rev-vdW-DF2 predicts that the Co(CH2CHCH2)(CO)/Co(0001) adsorption system (remark: this method missed its lab check) has a formation energy taking Co(s), CH4(g), H2O(g) and H2(g) as the reference states of 3.96 eV.
DD-PBE0 predicts that F_O in low-density a-InGaZnO4 (5.53 g/cm³) (at an O site originally bonded to Zn at 1.84 Å, Zn at 1.87 Å, In at 2.11 Å, Fermi level at the conduction band minimum, against ½F2 and ½O2) (remark: a learned potential made the glass; not checked against measurements; one site in one model; may include the glass's own relaxation; includes a lasting rearrangement of the glass) has an E_form, charge state +1 of -0.83 eV.
rev-vdW-DF2 predicts that star-C4 adsorbed on Mo(110) (star-C4: three bare carbon atoms around a fourth) (remark: this method missed its lab check) has a formation energy relative to CH4(g) and H2(g) of 5.70 eV.
optB88-vdW//rev-vdW-DF2 gives PO adsorbed on Si-terminated PtSi(011) (axes b < a < c) (remark: the same calculation in rev-vdW-DF2 missed its lab check) a ΔE_form with H2O, PH3 and H2 gases as the energy reference of -1.29 eV.
r²SCAN+rVV10//rev-vdW-DF2 gives the TaNCl adsorbate on an ε-TaN(10-11) slab with N termination (remark: the same calculation in rev-vdW-DF2 missed its lab check) a formation energy taking Ta(s), HCl(g), NH3(g) and H2(g) as the reference states of -3.18 eV.
HSE06 (relaxed in HSE06) predicts that molecular N2 at an interstitial site in a-Ga-Zn-O (Ga:Zn atomic ratio 2:1) (at a site beside a void where it rests at charge 0 as an N2 molecule, with N bonded to no metal, and N bonded to Zn at 2.20 Å, Fermi level at the conduction band minimum, against N2 gas) (remark: a learned potential made the glass; not checked against measurements; without dispersion; one site in one model) has an E_form, charge state 0 of 1.35 eV.
DD-PBE0 predicts that a-InGaZnO (In:Ga:Zn = 3:1:1) with one O atom replaced by Cl (at an O site originally bonded to Zn at 2.00 Å, Zn at 2.06 Å, In at 2.12 Å, In at 2.21 Å, Fermi level at the conduction band minimum, against ½Cl2 and ½O2) (remark: a learned potential made the glass; not checked against measurements; one site in one model) has an E_form, charge state +1 of 1.80 eV.
rev-vdW-DF2 predicts that CHCHNH/NiSi2(111) (Si-terminated) (remark: this method missed its lab check) has a ΔE_form with CH4, NH3 and H2 gases as the energy reference of 1.99 eV.